Task: estimate the DFT (PBEsol) result for ordered Sn0.25Si0.75O2 in #5 (under uniaxial strain of +3% in the [010] direction, other dimensions fixed).
Answer: energy relative to the unstrained structure 0.839 meV atom⁻¹ and uniaxial stress σ (positive in tension) 0.864 GPa

Task: estimate the DFT (PBE) result for MgHgSe2 in P-4m2.
Answer: elastic stiffness constant C33 51.68 GPa, elastic stiffness constant C44 21.25 GPa, Poisson's ratio (Hill) 0.347, longitudinal wave speed cL in a polycrystal 3.385 km s⁻¹, speed of sound (shear waves, polycrystal) 1.637 km s⁻¹ and θD^el 178.7 K

Q: What does DFT (r2SCAN) give for Ge2 O6 Si1 Zr1 in #38?
A: The length of lattice vector a is 7.052 Å, the lattice parameter b is 5.688 Å, the lattice constant c is 6.353 Å, the theoretical density is 4.700 g/cm³ and the mean nearest-neighbor separation is 1.808 Å.

Q: What does SevenNet-0 (machine-learned potential) give for Bi1 Cl1 Mn1 S2 in #12 (+3% (001) biaxial strain, out-of-plane dimension fixed)?
A: The energy relative to the unstrained structure is 10.46 meV atom⁻¹ and the direction-averaged in-plane stress σip (positive for tension) is 2.251 GPa.

Task: estimate the rVV10 result for Ge2C3 in R3m (at 4 GPa).
Answer: relative volume variation -4.232 %

Q: What does DFT (PBE) give for Ga2 In1 Lu2 N7 Sc2 in #44?
A: The direction-averaged hole mass mh (harmonic mean) is 0.422 m_0.

Task: estimate the hybrid DFT (HSE06) result for Al1 B1 In6 N2 P6 in #44 (+2.25% uniaxial deformation along [010]) (remark: doubtful: the step to a band edge, which was taken from another method's bands, may not hold here).
Answer: calculated VBM–CBM gap 0.0 eV

Q: What does DFT (r2SCAN) give for Rh3 Si2 in #164 ((0001) in-plane biaxial strain of -2%)?
A: The lowest optical phonon frequency at Γ (imaginary shown as negative) is 184.4 cm⁻¹.

Q: What does DFT (PBEsol) give for ordered Cd0.25Hg0.25Zn0.5Te in #160?
A: The length of lattice vector a is 4.442 Å, the lattice constant c is 43.71 Å, the theoretical density is 6.364 g/cm³, the mean nearest-neighbor separation is 2.692 Å, the minimum first-shell coordination distance d_min of Cd is 2.775 Å and the longest Cd–neighbour distance in the first coordination sphere is 2.804 Å.

Q: What does DFT (LDA) give for Cr2S3 in R-3?
A: The atomic volume is 15 Å^3/atom.

Task: estimate the PET-MAD-S 1.6 (machine-learned potential) result for HfZr4V2N7 in Cm.
Answer: compression modulus 224 GPa

Q: What does DFT (PBE) give for Bi5 In6 Sb1 in #25 ((001) in-plane biaxial strain of -1%)?
A: The energy relative to the unstrained structure is 0.914 meV atom⁻¹ and the direction-averaged in-plane stress σip (positive for tension) is -0.562 GPa.